Compound & Symmetry & Case & Functional & Remark & Result \\
\hline
aqueous conversion of [Sn(C5H7O2)(H2O)2]⁺ (distorted seesaw, singlet, ligand bound by 2 carbonyl O) to [Sn(C5H7O2)(H2O)3]⁺ (square pyramidal, singlet, ligand bound by 2 carbonyl O) & - & balanced by liquid water; ligand, in any protonation state: acetylacetonate & ωB97M-V/SMD//B3LYP-D4 with no outer waters & not checked against measurements & standard Gibbs energy change at 25 °C 15.9 kJ/mol \\
gas-phase reaction Mo(PhMe)2 → Mo(cyclo[C(CH2)CHCHCHCHCH])(PhMe) + H & - & - & a collision-limit estimate on PBE0-D3(BJ) with Lindemann falloff & not checked against measurements & log10 of an upper bound on the rate constant in s⁻¹ (300 °C, in 100 Pa of N2) -14.6 \\
amorphous InGaZnO$_{4}$ (a-InGaZnO$_{4}$) & - & In atom (with a share of the trapped electrons; neighbours O at 2.10, 2.10, 2.20, 2.29 and 2.42 Å; nearest metal Ga at 3.16 Å; 2.12 Å from the defect) at an O vacancy (charge 0; the missing O was bonded to 1 In, 1 Ga and 1 Zn; nearest metals Ga at 1.8 Å, In at 2.1 Å, Zn at 2.4 Å, Ga at 2.8 Å and Ga at 3.2 Å) & r2SCAN ΔSCF & not checked against measurements; a learned potential made the glass; it may ionize in a larger cell & core-level In 3d binding-energy shift (relative to its element's mean in the defect-free film) -0.56 eV \\
wurtzite-phase Al$_{0.67}$Sc$_{0.33}$N (0001) layer between two grounded N-terminated VN (111) contacts & - & 8 cation layers thick, ordered alloy with minority cations in zigzag chains, rock-salt VN strained to match the film, abrupt interfaces, single domain & r2SCAN+rVV10 & the same calculation in HSE06 missed its lab check; an electrode reconstructed; sensitive to spin & electron barrier (interface that the polarization points away from) 2.29 eV; electron barrier (interface that the polarization points toward) 2.23 eV; hole barrier (interface that the polarization points away from) 0.90 eV; hole barrier (interface that the polarization points toward) 0.96 eV \\
pre-reaction complex of the gas-phase ligand exchange AlF$_{3}$ + Al(CH$_{3}$)$_{2}$Cl → AlClF$_{2}$ + Al(CH$_{3}$)$_{2}$F & - & spin-zero state & ωB97X-D3(BJ) & - & entropy at 298 K and 1 bar relative to the separated reactants -172.8 J/(mol K); Al-Al distance (additional bond between the two reactants) 2.65 Å; Al-Al Mayer bond order (additional bond between the two reactants) 0.14; Al-C distance (additional bond between the two reactants) 2.06 Å; Al-C Mayer bond order (additional bond between the two reactants) 0.68; total Hirshfeld charge on the first reactant's atoms -0.14 e \\
amorphous Al2O3 with 7.2 OH per nm² & - & surface Al atom (bonded to 4 O, and to O of the adsorbate; 1.7 Å below the adsorbate-free surface's top heavy atom) beside intact adsorbed AlMe2(OiPr), coverage 0.90 per nm² & PBEsol ΔSCF on r2SCAN+rVV10 geometries & its lab check passed, but had no case like this; one small patch, and a learned potential made the glass; the surface is metastable, as it has a lower form; a bond of the surface opens & core-level Al 2p3/2 binding-energy shift (relative to the substrate's own line) 0.55 eV \\
4H-silicon carbide & P6$_{3}$mc & N–F complex (N$_{i}$–F$_{C}$), 4H polytype, charge +1, spin 1/2, on the hexagonal site of C, about Cs symmetry, nucleus: Si with 4 C at 1.88 to 1.90 Å, 3.02 Å from the atom with the most spin, mean of 2 alike & DD-PBE0 on HSE06 geometries & a lower, rearranged state exists & net spin on the atom (in its Voronoi cell) 0.000 electrons \\
gaseous GaHEt & - & name: ethylhydridogallium & ωB97M-V without VV10//ωB97X-D3(BJ) & not checked against measurements & mean static electronic polarizability 9.80 Å³ \\